formula, symmetry, system, method, cell volume per atom [A^3/atom]
hexagonal Ba1 Cu1 P1, P6̄m2, -, CAM-B3LYP, 23.9
trigonal Co1 Cu2, P3̄m1, -, EAM (force field), 11.6
hexagonal Ag1 Cu1 Ga2 O4, P6̄m2, -, DFT (PBEsol), 11.4
MgZn4S2Se3, R3m, -, BLYP, 24.4
tetragonal Al1 Nb1 Zn2, P4/mmm, -, PET-OMAD-S (machine-learned potential), 14.8
orthorhombic ordered Sn₀.₂Ge₀.₁Si₀.₇, Imm2, -, rev-vdW-DF2, 23.5
tetragonal Fe5 W3, P4/mmm, at 4.5 GPa, EAM (force field), 12.8
AlTe, Fm-3m, -, AM05, 24.2
tetragonal Al2 Au1 Ti1, P4/mmm, -, HISS+SOC, 15.5
Co3Ni, Pm-3m, at 6 GPa, hybrid DFT (HSE06), 10.7
cubic Mg1 Pt2 Y1, Fm3̄m, -, DFT (r2SCAN), 18.7
cubic Au3 Cr1, Pm3̄m, -, vdW-DF2, 19.9
Ba4CaTe5, I4/mmm, -, hybrid DFT (HSE06), 41.7
orthorhombic Cd1 S2 Te2 Zn3, Amm2, -, PET-MAD-S 1.6 (machine-learned potential), 25.3
rhombohedral B1 Br2 Mg1 O3 Rb1 Zn1, R3, -, PBE0, 24.1
MgVO2, C2/m, +2% uniaxial strain along [100], DFT (PBEsol), 9.4